Computed values

hydroxylated α-cristobalite SiO2(101) (single silanols, 4.9 OH/nm²), C atom (in C7H5O2Ru; bonded to H, 2 C and Ru; one of 5 alike) of the adsorbed product of the step O-H* + RuCpEt(CO)2 → O-Ru(C5H5)(CO)2* + C2H6, 0.61 nm⁻² coverage by r²SCAN ΔSCF on r²SCAN+rVV10 geometries (remark: not checked against measurements; the product may have lower forms) -> core-level C 1s binding-energy shift (relative to C bonded to H, 2 C and Ru in gaseous RuCpEt(CO)2) 0.62 eV
HZO (P-1), zirconium-site rhodium (Rh_Zr), chemically ordered alloy by r²SCAN with HSE06 band edges (remark: less sure for a partly filled d or f shell; the host's gap may be too narrow) -> transition level above valence band (+2/+1) 0.59 eV, transition level below conduction band (+2/+1) 4.79 eV, transition level above valence band (+1/0) 1.24 eV, transition level below conduction band (+1/0) 4.14 eV, transition level above valence band (0/-1) 1.99 eV, transition level below conduction band (0/-1) 3.39 eV
shorted FeCAP made of (001)-oriented Pca21 Hf0.5Zr0.5O2 and (111)-oriented, titanium-terminated TiN electrodes, 8 cation planes thick, ordered alloy, rock-salt TiN strained to fit the film, abrupt single-domain model, polarization counted from cubic fluorite, with 1/2 O added and 1/2 H added for each outermost cation at its top interface, polarized away from the top interface by RPBE on r²SCAN+rVV10 geometries (remark: not checked against measurements; the film became distorted at an interface; the reference film became distorted at an interface) -> shift of the top interface's electron barrier from the stoichiometric interface's -0.13 eV
a Ga vacancy near the interface of pseudomorphic Al0.5Ga0.5N on GaN(0001), 3.6 Å into the GaN from interface 1, the Ga face, (0001), of GaN against Al0.5Ga0.5N, at a site bonded to 4 N by TASK (remark: one site in one model; a broken-symmetry spin state; the same calculation in HSE06 missed its lab check) -> effective correlation energy U (charge 0) 0.81 eV
hydroxylated monoclinic HfO2(-111), with 2.3 terminal OH, 2.3 bridging OH and 2.3 H2O per nm², one impact of a neutral 50 eV Ar atom, normal incidence, impact parameters 1.16 Å to H (0.2 Å above the surface) and 1.18 Å to O (0.3 Å below), slab at 0 K, depth measured from the topmost host atom, positive inward by r²SCAN molecular dynamics (remark: the total energy wasn't well conserved; one trajectory, not a mean) -> kinetic energy of the slab (at 28 fs) 10.53 eV, kinetic energy of the slab (at 34.3 fs) 8.88 eV, kinetic energy of the slab (at 43.5 fs) 17.15 eV, kinetic energy of the slab (at 68.4 fs) 19.18 eV, kinetic energy of the slab (at 108.6 fs) 12.50 eV, kinetic energy of the slab (at 137.6 fs) 16.68 eV
a shorted capacitor of wurtzite Al0.67Sc0.33N (0001) between Pt(111) electrodes, 8 cation planes thick, ordered alloy with zigzag chains of the rarer cation, fcc Pt strained to fit the film, abrupt single-domain model, polarized from bottom to top, with one N vacancy in the layer of cation plane 7 from the bottom, one per 55 Å², neutral cell by RPBE on r²SCAN+rVV10 geometries (remark: not checked against measurements) -> vacancy formation energy (relative to N2 at 0 K, uncorrected) 2.86 eV
polar orthorhombic (Pca21) HfO2 with Tm on 6.25% of the cation sites and compensating vacancies on 1.56% of the O sites, stress-free, one quasi-random Hf30Tm2O63 cell, lowest unconstrained path found for polarization reversal in 32 formula units by r2SCAN (remark: not checked against measurements) -> switching barrier 56.8 meV per formula unit
germanium, interstitial chromium atom (Cr_i), charge state +1, 5 unpaired electrons, free-carrier scattering neglected by PBEsol (partly with r²SCAN force constants) + T-matrix and Boltzmann transport (remark: the same calculation in r2SCAN missed its lab check on dopants that give free carriers; leaves out scattering by the defect's spin or reorientation; the host's gap nearly or wholly closes in this functional; rough, as an atom is too loosely held to be harmonic; sensitive to a small gap between the defect's levels) -> threshold defect concentration (lowering the lattice thermal conductivity at 300 K by 10%) 5e+18 cm⁻³, threshold defect concentration (lowering the lattice thermal conductivity at 300 K by 50%) 1.3e+20 cm⁻³
reaction Rh(acac)(cod)* → Rh(cod)* + acac* on Rh(111) precovered with 10.2 Si per nm², 1.57 nm² cell, acac: acetylacetonate, cod: 1,5-cyclooctadiene by RPBE//rev-vdW-DF2 (remark: a bond is so stretched that an adsorbate may be little more than its pieces; an adsorbed state may be short-lived; only an estimate, as no saddle converged) -> activation barrier from the adsorbed reactant 0.24 eV
In diffusion along the Cu(111)/β-Si3N4(0001) coincidence interface, commensurate 9:1 interface supercell, rotated 0°, Si3N4 strained -0.3%/-0.3% by PBEsol (remark: the same calculation in r2SCAN missed its lab check; an idealized interface) -> migration barrier of the pair of substitutional In and a vacancy on Cu sites (along [-101]) 1.51 eV, migration barrier of the pair of substitutional In and a vacancy on Cu sites (along [1-21]) 1.51 eV, migration barrier of the In interstitial or interstitialcy (along [-101]) 2.08 eV, migration barrier of the In interstitial or interstitialcy (along [1-21]) 2.08 eV
the reaction AlH2I* → AlH2* + I* on Al-terminated D023-ZrAl3(110) by harmonic transition-state theory on optB88-vdW//rev-vdW-DF2 (remark: the same calculation in rev-vdW-DF2 missed its lab check on barriers) -> log10 of the forward rate constant in s⁻¹ (200 °C) 11.3, log10 of the forward rate constant in s⁻¹ (300 °C) 11.6, log10 of the forward rate constant in s⁻¹ (400 °C) 11.8, log10 of the backward rate constant in s⁻¹ (300 °C, per site at unit coverages) 11.3, log10 of the reaction probability per collision from the gas (300 °C) 0.0
C (Fd-3m), interstitial Mo, neutral by HSE06 (partly with r²SCAN force constants) + T-matrix (remark: not checked against measurements; from a small supercell, whose images affect the defect strongly) -> lowest resonant phonon-scattering frequency (sharp or broad, from the scattering phase shifts) 7.1 THz
pristine (110) surface of rutile SnO2, ordered monolayer of the sulfonic acid C6H6O3S (R-SO3H → RSO3* + H*, R = phenyl, H* on a surface anion), molecules packed at 2.33 per nm², 1 to a cell by rev-vdW-DF2 (remark: this kind of calculation missed its lab check; sensitive to the slab's thickness) -> monolayer thickness (from the uncoated surface's top atom to the molecules', not counting H) 3.8 Å
amorphous mixed oxide of indium, gallium and zinc in the atomic proportions 1:2:1, O atom (bonded to 2 Ga and 1 Zn; 3.25 Å from the defect) at an O vacancy (charge 0; the missing O was bonded to 2 Ga and 1 Zn; nearest metals Ga at 1.6 Å, Ga at 1.9 Å, Zn at 2.6 Å, Ga at 3.0 Å and Ga at 3.1 Å) by r2SCAN (remark: not checked against measurements; a learned potential made the glass; with the core hole its sign may differ) -> initial-state O 1s binding-energy shift (relative to its element's mean in the defect-free film) -0.06 eV, initial-state O 1s binding-energy shift (relative to the same atom without the defect) 0.05 eV
In2O3 in the amorphous state, O atom (bonded to 3 In; 2.58 Å from the defect) at an O vacancy holding one H (charge +1; as H on metal; the missing O was bonded to 4 In; nearest metals In at 2.3 Å, In at 2.4 Å, In at 2.5 Å, In at 2.5 Å and In at 3.0 Å) by LAK on r²SCAN geometries (remark: such values missed their lab check; a learned potential made the glass) -> quadrupole coupling C_Q of ¹⁷O 4.16 MHz
BN (F-43m), vanadium (V, which isn't a vacancy) on B's site, charge -1, spin 3/2, about C3v symmetry, nucleus: B with 4 N at 1.50 to 1.58 Å, 2.64 Å from the atom with the most spin, mean of 3 alike by r²SCAN on HSE06 geometries -> quadrupole coupling eQVzz/h of ¹¹B -0.56 MHz, net spin on the atom (in its Voronoi cell) 0.031 electrons
the reaction SiI3N(C(CH3)(NCH3))(CH3)* → SiI2N(C(CH3)(NCH3))(CH3)* + I* on Co/Si-terminated CoSi2(110) by r²SCAN+rVV10//rev-vdW-DF2 (remark: the same calculation in rev-vdW-DF2 missed its lab check; a lower, chelated state may have been missed; the saddle has no imaginary mode on a rigid slab; DFT didn't follow the whole path) -> activation barrier from the adsorbed reactant 0.01 eV
niobium trialuminide (I4/mmm), rhenium diffusing by the vacancy mechanism, initial configuration Re on Al site plus V(Al), ground-state pair has Re shifted to the Nb site by r2SCAN (remark: this method missed its lab check; an upper bound) -> activation energy of diffusion at a fixed vacancy concentration 0.78 eV
a-HfO2/a-InGa3Zn2O8 stack, added F atom (bonded to 1 Zn at 2.02 Å and 1 Hf at 2.04 Å with an angle of 122°; 0.5 Å into the amorphous HfO2 from the interface) at an O vacancy with added 2 F (charge +2; 1.5 Å into the amorphous HfO2 from the interface) in a stack by HSE06 ΔSCF (remark: atoms' shifts narrowly missed their lab check; one small model of the interface; includes a wider rearrangement of the stack) -> core-level F 1s binding energy (on a scale that puts the mean O 1s line of the amorphous HfO2 at 531 eV, calibrated to one measured line of each element) 685.56 eV
YAG (YAG), aluminum-site copper (Cu_Al), Wyckoff 16a site, 6-fold coordinated by O, mean neighbour distance 1.92 Å by HSE06 (remark: this method missed its lab check on levels) -> zero phonon line (electron capture at charge 0) 3.81 eV, relaxation energy (electron capture at charge 0) 1.22 eV, mean phonon energy (electron capture at charge 0) 75 meV, lower bound on the Huang Rhys factor (electron capture at charge 0) 16.2, classical barrier to nonradiative capture (electron capture at charge 0) 1.37 eV, emission peak if radiative (electron capture at charge 0) 2.59 eV
orthorhombic Hf0.5Zr0.5O2 film between (001)-oriented tungsten electrodes, with 6.0 extra oxygen atoms per square nanometer, Zr atom (bonded to 6 O at 2.04 to 2.25 Å; 3.4 Å from the defect's centre; 3.1 Å into the orthorhombic Hf0.5Zr0.5O2 from the electrode's outer plane that the polarization points towards) at C on O's site (in the electrode's outer plane that the polarization points towards) in a stack by PBEsol ΔSCF on r²SCAN geometries (remark: atoms' shifts narrowly missed their lab check; one small model of the interface; the stack has a lower, rebuilt form; atoms move off their sites; a final state screened by an electron from the metal, up to 1 eV under the poorly screened one; the oxide's binding energies are probably too high) -> difference of the Zr 3d binding energy from that of gaseous ZrF4 (the solid's counted from the Fermi level, and the gas's from the vacuum level) -9.21 eV
S diffusion along the Σ11 (332)[1-10] symmetric tilt grain boundary in fcc Cu by PBEsol (remark: the same calculation in r2SCAN missed its lab check) -> activation energy including any defect formation (along [1-10]) 0.65 eV, activation energy including any defect formation (along [11-3]) 1.41 eV, activation energy in the easiest direction minus the bulk's -0.96 eV, activation energy in the easiest direction minus the bulk's, plus the segregation energy -1.59 eV
planar-constrained hexagonal h-ZnO doped with Sc on 12.5% of cation sites and charge-balanced by 6.25% cation vacancies, zero pressure, one Zn39Sc6O48 SQS by HSE06 on r²SCAN+rVV10 geometries (remark: not checked against measurements) -> energy relative to the wurtzite phase 55.3 meV per formula unit
Ca-substituted polar orthorhombic ZrO2 with Ca on 6.25% of cation sites and 3.12% of the O sites vacant to compensate it, in-plane lattice fixed to the polar phase's (001) plane at 0% biaxial strain, most stable orientation of this phase, one Zr30Ca2O62 special quasirandom structure by r²SCAN+rVV10 (remark: not checked against measurements; the polar phase is strongly distorted; the best-oriented polar phase is strongly distorted) -> energy relative to the polar Pca21 film 0.0 meV per formula unit
bare Al(111), ordered monolayer of the thiol C12H23F3S (R-SH → RS* + ½ H2, R = 12,12,12-trifluorododecyl), 3.63 molecules per nm², 1 per cell by r²SCAN+rVV10 on rev-vdW-DF2 geometries (remark: not checked against measurements; a thicker slab binds a little more weakly) -> reaction energy per molecule (from the uncoated surface and the gas, negative if favourable) -2.24 eV
antiferrodistortive strontium titanate, titanium-site cobalt (Co_Ti), charge 0, spin 1/2, about C1 symmetry, nucleus: Sr with 12 O at 2.68 to 2.83 Å, 3.33 Å from the atom with the most spin by r²SCAN on HSE06 geometries (remark: some of the distortion may be the host's own; the isotropic part lacks core polarization) -> isotropic ⁸⁷Sr hyperfine coupling a -1.76 MHz, axial ⁸⁷Sr hyperfine coupling b (A∥ = a + 2b) -0.38 MHz
Re_5 on Si(111) terminated with 1 ML CH3, counted as one CH3 per top Si atom, lowest-energy structure found, unreacted with the surface by r²SCAN+rVV10 (remark: this method missed its lab check) -> energy per atom relative to the bulk metal 4.34 eV, binding energy per atom against free atoms (positive if bound) 3.62 eV
alpha-AlF3(11-20), ligand transfer F* + SiCl4 → Cl* + SiFCl3, which hands Cl to a top Al atom (originally bonded to 5 F), 1.39 nm² slab cell by r²SCAN+rVV10 (remark: this method missed its lab check on barriers; a more strongly bound state lies off this path) -> overall barrier (largest rise from any state to a later one, desorption included) 0.60 eV
the aqueous cleavage of the Si-O bond of SiF3-OSi(OSiH3)3 (a cluster model of SiO2) by water (helped by H3PO4), 3 further explicit waters, etchant at 1 mol/L, associative path by ωB97M-V/SMD//B3LYP-D4 (remark: this method missed its lab check) -> electronic energy of the reactant complex relative to the separated reactants -49.7 kJ/mol, electronic energy of the first intermediate relative to the separated reactants (adduct) -72.1 kJ/mol, electronic energy of the second transition state relative to the separated reactants (H transfer) -61.7 kJ/mol, electronic energy of the second intermediate relative to the separated reactants (adduct) -80.0 kJ/mol, electronic energy of the third transition state relative to the separated reactants (2 H transfers) -38.6 kJ/mol, electronic energy of the fourth transition state relative to the separated reactants (Si-O breaks) -39.5 kJ/mol
one N atom on a free-standing h-BN sheet one atomic layer thick with a hole made by removing one six-membered ring, its 6 edge atoms each bearing a single H, deepest site by RPBE-D3(0) on r²SCAN+rVV10 geometries (remark: a lower state that displaces an atom of the sheet isn't counted) -> net spin moment 1 μB
interstitial H in a-InGaZnO4 at a reduced density of 4.75 g/cm³, site average by r²SCAN + transition-state theory (remark: a learned potential made the glass; not checked against measurements; leaves out hops that are too fast for the theory, which lowers the mean) -> log10 of the lowest-barrier hop's rate per second (charge +1, the proton moves to another O, at 250 °C) 6.4, log10 of the lowest-barrier hop's rate per second (charge +1, the proton moves to another O, at 400 °C) 7.9
aluminum nitride, aluminum-site vanadium, charge 0, spin 1, about C3v symmetry, nucleus: Al with 4 N at 1.88 to 1.90 Å, 3.13 Å from the atom with the most spin, mean of 6 alike by DD-PBE0 on HSE06 geometries (remark: the isotropic part lacks core polarization) -> isotropic ²⁷Al hyperfine coupling a 7.66 MHz, axial ²⁷Al hyperfine coupling b (A∥ = a + 2b) 0.83 MHz